Simulation summary

K4Co3F12 (C2/m) | HSE06 hybrid DFT | computed min. direct gap 3.83 eV
full-Heusler Na2TlSb | HSE06 hybrid DFT | computed min. direct gap 0.82 eV | computed E_gap with SO coupling 0.35 eV | computed smallest direct gap including spin–orbit coupling (SOC) 0.38 eV
BaZr(AsO4)2 (C2/m, #12) | GW (G₀W₀@r2SCAN) | computed min. direct gap 6.96 eV | spectral weight of the quasiparticle peak at the VBM 0.77 | quasiparticle weight at the conduction band minimum 0.82 | computed E_gap with SO coupling 6.96 eV | computed smallest direct gap including spin–orbit coupling (SOC) 6.96 eV
Fr2Np3O8(TeO3)2 (P-1) | r2SCAN+U | computed min. direct gap 1.90 eV | computed E_gap with SO coupling 1.53 eV
EuGe(PO4)2 (C2/m, #12) | HSE06 hybrid DFT | computed min. direct gap 2.77 eV
C8H2ClIN2S2Se2 (Pc, #7) | HSE06 hybrid DFT | computed min. direct gap 2.37 eV | computed E_gap with SO coupling 2.02 eV | computed smallest direct gap including spin–orbit coupling (SOC) 2.37 eV
C26H32N6NiO8 (P-1) | r2SCAN+rVV10 | computed min. direct gap 2.49 eV
CaZrV2O8 (I-4m2, #119) | HSE06 hybrid DFT | computed min. direct gap 3.98 eV | computed E_gap with SO coupling 3.98 eV
AmCm(PO4)2 (I-4m2, #119) | r2SCAN meta-GGA | computed min. direct gap 0.67 eV
BiAuO2 (P6_3/mmc, #194) | r2SCAN meta-GGA | computed min. direct gap 1.86 eV | computed E_gap with SO coupling 0.31 eV
C7H14CuN4S2 (P2_1, #4) | HSE06 hybrid DFT | computed min. direct gap 3.14 eV
C6H12N2NiO6 (P2_1, #4) | HSE06 hybrid DFT | computed min. direct gap 4.90 eV
Tl2(SH)Br (P21/m) | r2SCAN+rVV10 | computed min. direct gap 2.05 eV | computed E_gap with SO coupling 1.80 eV
Eu2(CO3)3 (C2, #5) | HSE06 hybrid DFT | computed min. direct gap 3.11 eV
C10H10F2O6 (P-1) | HSE06 hybrid DFT | computed min. direct gap 6.15 eV | computed E_gap with SO coupling 6.09 eV
Pr3Au3Bi4 (I-43d, #220) | HSE06 hybrid DFT (remark: 4f levels left out) | computed min. direct gap 0.78 eV
ZnCrAsO6 (P4_2nm, #102) | HSE06 hybrid DFT | computed min. direct gap 1.25 eV
SrMo(BO3)2 (R-3) | HSE06 hybrid DFT | computed min. direct gap 2.08 eV
CoHf6Cl15 (Im-3m, #229) | HSE06 hybrid DFT | computed min. direct gap 2.09 eV | computed E_gap with SO coupling 1.97 eV | computed smallest direct gap including spin–orbit coupling (SOC) 1.97 eV
C4H10HgS2 (C2/c) | HSE06 hybrid DFT | computed min. direct gap 4.04 eV | computed E_gap with SO coupling 3.95 eV | computed smallest direct gap including spin–orbit coupling (SOC) 4.04 eV
Ba3Cu2HgO6 (P4/mmm) | HSE06 hybrid DFT | computed min. direct gap 2.68 eV | computed E_gap with SO coupling 1.76 eV
Ba3CoN3 (P6_3/m, #176) | HSE06 hybrid DFT | computed min. direct gap 0.39 eV
C6H22N4O16P4Zn4 (P-1) | HSE06 hybrid DFT | computed min. direct gap 6.34 eV | computed E_gap with SO coupling 6.34 eV
Na2CoO3 (C2/m, #12) | HSE06 hybrid DFT | computed min. direct gap 2.86 eV
C15H8BrCl2FO (Pc) | HSE06 hybrid DFT | computed min. direct gap 3.33 eV | computed E_gap with SO coupling 3.29 eV
CoSnF6 (R-3, #148) | HSE06 hybrid DFT | computed min. direct gap 4.20 eV | computed E_gap with SO coupling 4.18 eV
Ba3SnS5 (I4/mcm, #140) | HSE06 hybrid DFT | computed min. direct gap 2.68 eV | computed E_gap with SO coupling 2.69 eV | computed smallest direct gap including spin–orbit coupling (SOC) 2.69 eV
Ba2Fe3F10 (P2_1/c, #14) | HSE06 hybrid DFT | computed min. direct gap 3.69 eV
C7H14N2O4 (P-1) | r2SCAN+rVV10 | computed min. direct gap 4.79 eV
Rb3LiTh2S6 (C2/m, #12) | HSE06 hybrid DFT | computed min. direct gap 3.82 eV | computed E_gap with SO coupling 3.76 eV | computed smallest direct gap including spin–orbit coupling (SOC) 3.78 eV
ZrP2O7 (P21/c) | HSE06 hybrid DFT | computed min. direct gap 6.36 eV | computed E_gap with SO coupling 6.33 eV
Ba3AgUS6 (R-3c) | HSE06 hybrid DFT | computed min. direct gap 2.37 eV